Mo3MnB4 [Pm] / r²SCAN / largest spin moment within a sphere: 2.91 μB
orthorhombic AuKO₂ [Pmmm, No. 47] / r²SCAN / field gradient Vzz (K): 1.36 ×10²¹ V/m² / field gradient's asymmetry (K): 0.34 / quadrupole coupling size (K): 1.99 MHz / highest NQR line (K): 1.01 MHz / field gradient Vzz (O): -14.7 ×10²¹ V/m² / field gradient's asymmetry (O): 0.36
cubic RhFeHf₂ [Fm3̄m, No. 225] / r²SCAN / colour CIELAB (L*): 78 / colour CIELAB (a*): -2 / colour CIELAB (b*): 7 / colour CIELAB (C*): 7
monoclinic LaSr₂SbO₆ [P2₁/c, No. 14] / r²SCAN / mean Bader basin volume (Sr): 17.1 Å³ / mean Bader basin volume (La): 18.0 Å³ / mean Bader basin volume (Sb): 9.0 Å³ / mean Bader basin volume (O): 15.0 Å³
monoclinic Al₁₁IrLa [C2/m, No. 12] / r²SCAN / shear modulus: 48.8 GPa / Young's modulus: 125 GPa / Poisson ratio: 0.29 / density: 4.68 g/cm³ / hydrostatic bulk modulus: 95.4 GPa / universal anisotropy index: 0.55
MgAl [Pmma] / r²SCAN / interband ε2 (0.5 eV): 70 / interband ε2 (0.75 eV): 67 / interband ε2 (1 eV): 58 / interband ε2 (1.25 eV): 39 / interband ε2 (1.5 eV): 54 / interband ε2 (2 eV): 23
YGa2BO6 [C2/c] / r²SCAN / gap slope with pressure: 28.4 meV/GPa / calculated gap slope with log volume: -3.68 eV / calculated least direct gap slope with log volume: -3.53 eV / hydrostatic bulk modulus: 130 GPa
tetragonal Th₃Ge₂ [P4/mbm, No. 127] / r²SCAN / formation energy: -0.75 eV per atom
TbNi12B6 [R-3m] / r²SCAN / absorption of a small sphere in water (400 to 700 nm): 21 μm²/μm³ / absorption of a small sphere in water (700 to 1350 nm): 5.2 μm²/μm³
monoclinic C₄H₁₄F₆N₂O₆P₂U₂ [P2₁/c, No. 14] / r2SCAN+rVV10 / mean Bader basin volume (F): 14.6 Å³
tetragonal ZnMg₂ [I4/mcm, No. 140] / r²SCAN / nearest neighbours (Zn–Zn): 2.60 Å / nearest neighbours (Mg–Zn): 2.83 Å
monoclinic AuBaSe₃ [P2₁/m, No. 11] / r2SCAN+rVV10 / states at Fermi level with spin-orbit coupling: 0.11 per eV per atom
orthorhombic Au₁₄CuSi [Amm2, No. 38] / r²SCAN / mean Bader charge (Cu): 0.43 e / mean Bader charge (Au): -0.10 e / mean Bader charge (Si): 1.01 e
rhombohedral KBaYB₂O₆ [R3m, No. 160] / r2SCAN + SOC / valence spin splitting: 0.00 meV / conduction spin splitting: 0.00 meV
orthorhombic Nb₂BiRbO₇ [Pmc2₁, No. 26] / r²SCAN / formation energy: -2.50 eV per atom
Sr2PdAuN [P4/mmm] / r²SCAN / unscreened plasma energy of free electrons: 3.24 eV / least unscreened plasma energy over polarisations: 2.50 eV / lowest plasmon: 9.42 eV / sunlight absorbed by an opaque piece: 54 % / daylight through a 10 nm film: 47 % / width of hyperbolic range: 0.65 eV
rhombohedral Mo₆PbS₈ [R3̄, No. 148] / r²SCAN / nearest neighbours (Mo–S): 2.39 Å / nearest neighbours (Pb–S): 2.83 Å
tetragonal Os₂K₄OCl₁₀ [I4/mmm, No. 139] / r2SCAN+rVV10 / electron density of states mass: 16 m_e / effective density of conduction states at 300 K: 1.7e+21 per cm³ / distance to the next conduction band: 0.00 eV / hole mass: 2.4 m_e / hole density of states mass: 5.6 m_e / effective density of valence states at 300 K: 3.3e+20 per cm³
rhombohedral AgAcSeS [R3̄m, No. 166] / r2SCAN+rVV10 / field gradient Vzz (S): 0.59 ×10²¹ V/m² / field gradient's asymmetry (S): 0.00 / quadrupole coupling size (S): 0.983 MHz / highest NQR line (S): 0.492 MHz
triclinic As₂Se₂Cl [P1̄, No. 2] / r2SCAN+rVV10 shifted to the HSE06 gap / calculated onset above band gap: 0.12 eV / onset of direct absorption at 10 per μm: 2.61 eV / direct absorption at 589 nm: 0.00 per μm / efficiency of an ideal solar cell 0.5 μm thick by direct absorption: 15.6 %
trigonal SnPuNaCl₆ [P3̄1c, No. 163] / r2SCAN+rVV10 / nearest neighbours (Pu–Cl): 2.72 Å / nearest neighbours (Na–Cl): 2.75 Å / nearest neighbours (Sn–Cl): 2.84 Å
orthorhombic Al₃CuRh₄ [Pmmm, No. 47] / r²SCAN / interband ε2 (3 eV): 12 / interband ε2 (5 eV): 4.6
monoclinic KLaC₂O₆ [C2/c, No. 15] / r²SCAN / field gradient Vzz (K): -0.93 ×10²¹ V/m² / field gradient's asymmetry (K): 0.08 / quadrupole coupling size (K): 1.35 MHz / highest NQR line (K): 0.677 MHz / field gradient Vzz (La): -3.85 ×10²¹ V/m² / field gradient's asymmetry (La): 0.69
trigonal VTa₂O₆ [P3̄1m, No. 162] / r2SCAN+U / gap slope with pressure: -39.6 meV/GPa / calculated gap slope with log volume: 4.96 eV / calculated least direct gap slope with log volume: 5.02 eV / log moment slope with log volume: 0.24 / hydrostatic bulk modulus: 126 GPa
orthorhombic Cu₂Sr₂O₅ [Pbam, No. 55] / HSE06 + SOC / electron mass in the lightest direction: 0.17 m_e / electron mass in the heaviest direction: 1.1 m_e / electron density of states mass: 0.52 m_e / effective density of conduction states at 300 K: 9.4e+18 per cm³ / hole mass: 1.1 m_e / hole mass in the lightest direction: 0.77 m_e
tetragonal In₂WTi₅ [I4/mmm, No. 139] / r²SCAN (remark: metallic, and in good metals electrons carry most of the heat) / electronic thermal conductivity by Wiedemann Franz at 300 K: 8.0 W/(m K) / bulk over shear modulus: 2.09 / longitudinal sound speed: 5.23 km/s / transverse sound speed: 2.83 km/s / mean sound speed: 3.16 km/s / Debye temperature: 360 K / minimum lattice thermal conductivity: 0.89 W/(m K)
AgV2S4 [P3m1] / r2SCAN+rVV10 / electrons per atom (filled shells, Ag 4d): 9.8 / band centre from the Fermi level (filled shells, Ag 4d): -4.65 eV / electrons per atom (filled shells, V 3d): 3.9 / band centre from the Fermi level (filled shells, V 3d): -2.47 eV / electrons per atom (filled shells, S 3p): 4.5 / band centre from the Fermi level (filled shells, S 3p): -3.78 eV
Ca2La3Si3O13 [P63/m] / r²SCAN / other spins edge below the valence band top: 0.03 eV / other spins edge above the conduction band bottom: 5.26 eV
monoclinic K₂NaZn₂H₅C₄O₁₄ [P2₁/c, No. 14] / r2SCAN+rVV10 shifted to the HSE06 gap / refractive index at 589 nm (along b): 1.52 / refractive index at 589 nm (perpendicular to the ab plane): 1.64 / refractive index at 589 nm (along a): 1.65
Er2SiO5 [P21/c] / r²SCAN / electron effective mass: 0.60 electron masses
LuMg2Cr3S8 [R-3m] / r²SCAN / field gradient Vzz (Lu): -7.87 ×10²¹ V/m² / field gradient's asymmetry (Lu): 0.00 / quadrupole coupling size (Lu): 664 MHz / highest NQR line (Lu): 142 MHz / field gradient Vzz (Mg): -0.184 ×10²¹ V/m² / field gradient's asymmetry (Mg): 0.00
orthorhombic Rh₅NiV₆ [Immm, No. 71] / r²SCAN / magnetic moment: 0.00 μB per atom